formula & symmetry & system & theory & remark & result & measured \\
\hline
La$_{3}$Bi$_{5}$O$_{8}$I$_{4}$Cl$_{4}$ & Pmm2, No. 25 & - & DD-RSH-CAM with spin-orbit coupling & - & calculated excess of the least direct gap over the band gap by DD-RSH-CAM 0.21 eV & - \\
InGaTe$_{2}$ & P6$_{3}$mc, No. 186 & - & r2SCAN+rVV10 & - & volume 33 Å³/atom & - \\
PbTe$_{23}$S$_{12}$O$_{84}$ & P1, No. 1 & - & r2SCAN+rVV10 & - & density 4.73 g/cm³; energy above competing phases 20 meV/atom; cohesive energy 4.04 eV/atom & - \\
VMnFeSi & F-43m, No. 216 & - & r2SCANh & - & calculated band gap 0.6 eV & - \\
Pt$_{4}$ZnGa$_{4}$Si$_{3}$ & R3m, No. 160 & - & r2SCAN & - & calculated band gap 0.0 eV & - \\
Li3CuGa4S8 & P-4 & - & HSE06 & - & calculated band gap 3.3 eV & - \\
YCu2O4 & C2/c & - & r2SCAN+U & - & density 6.11 g/cm³; energy above competing phases -43 meV/atom & - \\
CsNi12CuZn9Sb2 & P4/mmm & - & r2SCAN & - & energy of formation -0.2 eV/atom & - \\
brownmillerite-type Ca$_{2}$Al$_{2}$O$_{5}$ & - & - & r2SCAN & - & net moment 0.0 μB/atom & - \\
Cd$_{14}$TiTe$_{16}$ (104) surface & P-42m, No. 111 & - & r2SCAN+rVV10 & may be polar & surface energy 0.4 J/m2 & - \\
Cd$_{4}$B$_{6}$O$_{13}$ & I-43m, No. 217 & - & a calculation of effective masses (r2SCAN on HSE06's structure, without spin-orbit coupling) & - & density-of-states mass of the electrons 0.56 mₑ; density-of-states mass of the holes 21.32 mₑ; mean hole mass 7.40 mₑ; electrons' least distance to the next band, among the states near their edge 3.78 eV; electron mass in the lightest direction 0.58 mₑ; electron mass in the heaviest direction 0.58 mₑ & - \\
AlCrS$_{3}$ & Cmc2$_{1}$, No. 36 & - & r2SCAN+rVV10 & - & largest atomic moment 2.76 μB; magnetisation 0.36 T; lead of parallel spins over the best other order 1 meV per magnetic atom & - \\
HfTi2TaAu2N2 & P21/m & - & r2SCAN & - & net moment 0.0 μB/atom & - \\
La$_{3}$As$_{5}$O$_{12}$ & R3, No. 146 & - & HSE06 & - & energy of formation -2.2 eV/atom & - \\
NaTaSeS & P63mc & (10-11) surface & r2SCAN+rVV10 & may be polar & surface energy 1.0 J/m2 & - \\
Ga$_{2}$Si$_{2}$O$_{7}$ & C2/c, No. 15 & carriers: electrons & HSE06 & - & least vertical distance from the electrons' band to the next, near its edge, in HSE06, up to 5 eV 2.01 eV & - \\
KLiCu$_{2}$Si$_{4}$O$_{10}$F$_{2}$ & C2/m, No. 12 & - & r2SCAN+U & - & density 3.39 g/cm³ & - \\
Ta2FeRu3Al2 & P-4m2 & - & r2SCAN & - & energy of formation -0.7 eV/atom & - \\
BiNb$_{3}$O$_{10}$ & P-1, No. 2 & - & r2SCAN & - & density 6.20 g/cm³; energy above competing phases 92 meV/atom; cohesive energy 5.91 eV/atom & - \\
BiHgO$_{2}$Cl & P2$_{1}$/m, No. 11 & - & HSE06+D3 & with a line 98% as strong at 102 cm⁻¹ & strongest Raman line above 50 cm⁻¹ in HSE06 231 cm⁻¹ & - \\
CrVO4-type VPO$_{4}$ & - & - & HSE06 & - & calculated band gap 3.2 eV & - \\
Sc2Hf3Co3Cu2Sn2Sb3 & Imm2 & - & r2SCANh & - & volume 19 Å³/atom & - \\
Bi$_{2}$O$_{3}$ & P-42$_{1}$c, No. 114 & - & r2SCAN & - & calculated least direct gap 2.10 eV & band gap 2.58 eV (β, tetragonal) \\
Pt2As & P63/mmc & (10-12) surface & r2SCAN & perhaps lowered by a distortion & surface energy 1.2 J/m2 & - \\
CuTi$_{27}$N$_{26}$ & Fm-3m, No. 225 & nonmagnetic calculation & r2SCAN & - & volume 10 Å³/atom & - \\
Hf2N2Te & Immm & - & HSEsol & - & calculated band gap 1.3 eV & - \\
RbAsS6 & P21/m & - & r2SCAN+rVV10 & - & bulk modulus 11 GPa & - \\
Cs$_{2}$Cd$_{2}$O$_{3}$ & C2/m, No. 12 & - & G0W0 with spin-orbit coupling & - & calculated band gap 2.5 eV & - \\
Nb$_{3}$SbTe$_{3}$Se$_{2}$ & Cm, No. 8 & - & rev-vdW-DF2, for its lowest face & - & surface energy 0.27 J/m²; work function 5.27 eV & - \\
Ba$_{6}$Zn$_{2}$MnHfMo$_{2}$O$_{18}$ & Immm, No. 71 & - & r2SCAN & - & shear modulus 68 GPa; Young's modulus 177 GPa & - \\
TaNb5Se8 & Pm & - & r2SCAN & - & net moment 0.0 μB/atom & - \\
Cs$_{2}$PdTe$_{2}$ & Immm, No. 71 & - & r2SCAN+rVV10 & - & energy of formation -1.0 eV/atom & - \\